Computed values

When monoclinic Sn3HfS6Se2 (C2/m, monoclinic) is calculated with r2SCAN meta-GGA, the average electron effective mass is 0.42 m_e.
We ran DFT-LDA on rhombohedral GaScCO (R-3m, rhombohedral) and found that its average electron effective mass is 0.69 m_e.
We ran DFT-LDA on rhombohedral Zn2Cd2CaSe5 (R3m, rhombohedral) and found that its average electron effective mass is 0.08 m_e.
When Al3GaTeSe2S (Pm) is calculated with rev-vdW-DF2 (remark: doubtful), the average electron effective mass is 0.41 m_e.
We ran DFT (PBEsol) on Be2HgZnTe4 (P3m1) and found that its average electron effective mass is 0.11 m_e.
We ran EV93 on orthorhombic BaLi2GeSe2S2 (Fmm2, orthorhombic) and found that its average electron effective mass is 0.49 m_e.
We ran PBEsol+U on MgCd7SSe7 (P3m1) and found that its average electron effective mass is 0.07 m_e.
We ran r2SCAN meta-GGA on trigonal HgLaO6I (P312, trigonal) and found that its average electron effective mass is 0.53 m_e.
When KYSSe (R3m) is calculated with TPSS, the average electron effective mass is 0.57 m_e.
When Sc5AgSe8 (F-43m) is calculated with SCAN+rVV10, the average electron effective mass is 0.63 m_e.
When monoclinic AuCsTeSe2 (C2/c, monoclinic) is calculated with DFT (PBEsol), the average electron effective mass is 0.25 m_e.
When tetragonal AlZn2AgTe4 (I-42m, tetragonal) is calculated with r2SCAN meta-GGA, the average electron effective mass is 0.13 m_e.
We ran r²SCAN+rVV10+SOC on trigonal ordered WSe1.25Te0.75 (P3m1, trigonal) and found that its average electron effective mass is 0.54 m_e.
We ran r²SCAN+D3(BJ)-ATM on tetragonal NaScBa2O4 (P4/mmm, tetragonal) and found that its average electron effective mass is 0.51 m_e.
When hexagonal CaSrNBr (P6_3mc, hexagonal) is calculated with DFT (PBEsol), the average electron effective mass is 0.70 m_e.
When Ga4TeSe2S (Cm) is calculated with r²SCAN+D3(BJ), the average electron effective mass is 0.20 m_e.